DFT results

Co2Sn3 [C2/c]; DFT-r2SCAN; occupation n_3d per Co atom: 8.0; occupied Co 3d band center relative to the Fermi level: -1.61 eV; occupation n_5s per Sn atom: 1.5; occupied Sn 5s band center relative to the Fermi level: -7.24 eV; occupation n_5p per Sn atom: 2.6; occupied Sn 5p band center relative to the Fermi level: -3.19 eV
PtYSi3 [I4mm]; DFT-r2SCAN; occupation n_4d per Y atom: 2.1; occupied Y 4d band center relative to the Fermi level: -3.58 eV; occupation n_5d per Pt atom: 8.9; occupied Pt 5d band center relative to the Fermi level: -5.26 eV; occupation n_3p per Si atom: 2.8; occupied Si 3p band center relative to the Fermi level: -4.71 eV
BaLi2Cs2Br6 [C2/m]; r2SCAN+rVV10; occupation n_5p per Cs atom: 6.0; cesium 5p band centre (filled states only, valence band top at zero): -6.41 eV; occupation n_5p per Ba atom: 6.0; barium 5p band centre (filled states only, valence band top at zero): -10.86 eV; occupation n_4p per Br atom: 5.8; bromine 4p band centre (filled states only, valence band top at zero): -0.77 eV
Ca3P2 (calcium phosphide) [Ia-3]; r2SCAN+rVV10; occupation n_3p per P atom: 5.0; phosphorus 3p band centre (filled states only, valence band top at zero): -0.54 eV
Pd2ScGe3 [I4/mmm]; DFT-r2SCAN; occupation n_3d per Sc atom: 1.8; occupied Sc 3d band center relative to the Fermi level: -1.75 eV; occupation n_4d per Pd atom: 9.2; occupied Pd 4d band center relative to the Fermi level: -3.99 eV; occupation n_4s per Ge atom: 1.4; occupied Ge 4s band center relative to the Fermi level: -8.98 eV
Sr2CuReN4 [P21/m]; DFT-r2SCAN; occupation n_3d per Cu atom: 9.6; copper 3d band centre (filled states only, valence band top at zero): -2.08 eV; occupation n_5d per Re atom: 4.4; rhenium 5d band centre (filled states only, valence band top at zero): -5.19 eV; occupation n_2p per N atom: 4.3; nitrogen 2p band centre (filled states only, valence band top at zero): -3.43 eV
Mo2VTaB4 [Amm2]; DFT-r2SCAN; occupation n_2p per B atom: 2.5; occupied B 2p band center relative to the Fermi level: -5.16 eV
BaInGe [P63/mmc]; DFT-r2SCAN; occupation n_5p per Ba atom: 6.0; occupied Ba 5p band center relative to the Fermi level: -13.89 eV; occupation n_5s per In atom: 1.3; occupied In 5s band center relative to the Fermi level: -5.77 eV; occupation n_5p per In atom: 2.3; occupied In 5p band center relative to the Fermi level: -2.79 eV
Eu2VO4(CO3) [P-1]; DFT-r2SCAN; occupation n_2p per C atom: 1.4; occupied C 2p band center relative to the Fermi level: -7.63 eV; occupation n_2p per O atom: 4.7; occupied O 2p band center relative to the Fermi level: -4.56 eV
Nd2CoGe2 [C2/m]; DFT-r2SCAN; occupation n_5d per Nd atom: 2.2; occupied Nd 5d band center relative to the Fermi level: -2.04 eV; occupation n_3d per Co atom: 7.8; occupied Co 3d band center relative to the Fermi level: -2.22 eV; occupation n_4s per Ge atom: 1.4; occupied Ge 4s band center relative to the Fermi level: -8.58 eV
Pu2HgO2 [I4/mmm]; DFT-r2SCAN; occupation n_2p per O atom: 4.7; occupied O 2p band center relative to the Fermi level: -5.32 eV
LaAgZnGa2 [I-4m2]; DFT-r2SCAN; occupation n_5d per La atom: 2.2; occupied La 5d band center relative to the Fermi level: -2.07 eV; occupation n_4f per La atom: 0.1; occupied La 4f band center relative to the Fermi level: -1.58 eV; occupation n_4d per Ag atom: 9.7; occupied Ag 4d band center relative to the Fermi level: -5.18 eV
Ca8P5Br [I-4]; DFT-r2SCAN; occupation n_3p per P atom: 5.0; phosphorus 3p band centre (filled states only, valence band top at zero): -1.33 eV; occupation n_4p per Br atom: 5.7; bromine 4p band centre (filled states only, valence band top at zero): -5.33 eV
AuScY [Pnma]; DFT-r2SCAN; occupation n_4d per Y atom: 2.1; occupied Y 4d band center relative to the Fermi level: -1.74 eV; occupation n_3d per Sc atom: 1.9; occupied Sc 3d band center relative to the Fermi level: -1.53 eV; occupation n_5d per Au atom: 9.5; occupied Au 5d band center relative to the Fermi level: -5.21 eV
Pt9NiCr2 [P4/mmm]; DFT-r2SCAN; occupation n_3d per Cr atom: 4.9; occupied Cr 3d band center relative to the Fermi level: -2.24 eV; occupation n_3d per Ni atom: 8.7; occupied Ni 3d band center relative to the Fermi level: -1.97 eV; occupation n_5d per Pt atom: 8.9; occupied Pt 5d band center relative to the Fermi level: -3.67 eV
Au5Ag4Pd2 [C2/m]; DFT-r2SCAN; occupation n_4d per Pd atom: 9.5; occupied Pd 4d band center relative to the Fermi level: -2.13 eV; occupation n_4d per Ag atom: 9.9; occupied Ag 4d band center relative to the Fermi level: -4.46 eV; occupation n_5d per Au atom: 9.8; occupied Au 5d band center relative to the Fermi level: -4.29 eV
InBaCsF6 [Imma]; DFT-r2SCAN; occupation n_5p per Cs atom: 6.0; cesium 5p band centre (filled states only, valence band top at zero): -4.68 eV; occupation n_5p per Ba atom: 5.9; barium 5p band centre (filled states only, valence band top at zero): -8.80 eV; occupation n_5s per In atom: 0.4; indium 5s band centre (filled states only, valence band top at zero): -4.55 eV
RhFeMnSi [F-43m]; DFT-r2SCAN; occupation n_3d per Mn atom: 5.7; occupied Mn 3d band center relative to the Fermi level: -2.72 eV; occupation n_3d per Fe atom: 7.0; occupied Fe 3d band center relative to the Fermi level: -1.84 eV; occupation n_4d per Rh atom: 8.4; occupied Rh 4d band center relative to the Fermi level: -3.68 eV
SnSmLi [P6_3mc]; DFT-r2SCAN; occupation n_5d per Sm atom: 2.1; occupied Sm 5d band center relative to the Fermi level: -1.68 eV; occupation n_5s per Sn atom: 1.4; occupied Sn 5s band center relative to the Fermi level: -7.06 eV; occupation n_5p per Sn atom: 3.5; occupied Sn 5p band center relative to the Fermi level: -1.62 eV
Sn4BiTe5 [I4/m]; r2SCAN+rVV10; occupation n_5p per Sn atom: 2.0; occupation n_5s per Te atom: 1.8; occupied Te 5s band center relative to the Fermi level: -12.04 eV; occupation n_5p per Te atom: 4.3; occupied Te 5p band center relative to the Fermi level: -3.61 eV
Zn4Cu4Ni [I4/mmm]; DFT-r2SCAN; occupation n_3d per Ni atom: 9.1; occupied Ni 3d band center relative to the Fermi level: -1.66 eV; occupation n_3d per Cu atom: 9.8; occupied Cu 3d band center relative to the Fermi level: -3.30 eV; occupation n_3d per Zn atom: 10; occupied Zn 3d band center relative to the Fermi level: -7.81 eV
Co3Cu4YO12 [Im-3]; r2SCAN+U; occupation n_4d per Y atom: 1.1; yttrium 4d band centre (filled states only, valence band top at zero): -3.60 eV; occupation n_3d per Cu atom: 8.9; copper 3d band centre (filled states only, valence band top at zero): -3.72 eV; occupation n_3d per Co atom: 7.0; cobalt 3d band centre (filled states only, valence band top at zero): -3.53 eV
Pt2Pd6V [Fmmm]; DFT-r2SCAN; occupation n_3d per V atom: 3.6; occupied V 3d band center relative to the Fermi level: -2.59 eV; occupation n_4d per Pd atom: 9.3; occupied Pd 4d band center relative to the Fermi level: -2.91 eV; occupation n_5d per Pt atom: 9.0; occupied Pt 5d band center relative to the Fermi level: -3.41 eV
AlInCu2Se4 [I-4]; DFT-r2SCAN; occupation n_4p per Se atom: 4.7; selenium 4p band centre (filled states only, valence band top at zero): -3.72 eV